Computed values

first transition state of Ge-Si bond breaking in the wet etching of SiGe by aqueous OH⁻ (cluster model GeH2(SiH3)-SiH3), 1 further explicit water, etchant at 1 mol/L, direct path with no adduct; at this point: Ge-O forms and Ge-Si breaks | ωB97M-V/SMD//B3LYP-D4 | WBI of the Ge–Si bond to the leaving group: 0.48 | IAO partial charge of the central Ge: 0.47 e | leaving-silicon IAO charge: -0.09 e | bond order (Wiberg) of the nascent Ge–O bond: 0.49
third transition state in the aqueous oxidation of the Ge-Si bond of GeH2(OH)-SiH3 (a cluster model of SiGe) by H2O2 with HCl, 3 further explicit waters, etchant at 1 mol/L, its parts already together, multistep oxidation; at this point: Ge-O forms, O-O breaks and H transfer | ωB97M-V/SMD//B3LYP-D4 | WBI of the Ge–Si bond to the leaving group: 0.21 | IAO partial charge of the central Ge: 0.29 e | leaving-silicon IAO charge: 0.92 e | bond order (Wiberg) of the nascent Ge–O bond: 0.17
the first intermediate in the aqueous oxidation of the Ge-Si bond of Ge(SiH3)2(OH)-SiH3 (a cluster model of SiGe) by H2O2 with F⁻, 3 further explicit waters, etchant at 1 mol/L, its parts already together, multistep oxidation; at this point: with the bond whole | ωB97M-V/SMD//B3LYP-D4 | WBI of the Ge–Si bond to the leaving group: 0.59 | IAO partial charge of the central Ge: 0.12 e | leaving-silicon IAO charge: 0.82 e
first intermediate in the aqueous oxidation of the Ge-Si bond of GeH2(OH)-SiH3 (a cluster model of SiGe) by H2O2 with HCl, 3 further explicit waters, etchant at 1 mol/L, its parts already together, multistep oxidation; at this point: with the bond whole | ωB97M-V/SMD//B3LYP-D4 | WBI of the Ge–Si bond to the leaving group: 0.58 | IAO partial charge of the central Ge: 0.36 e | leaving-silicon IAO charge: 0.76 e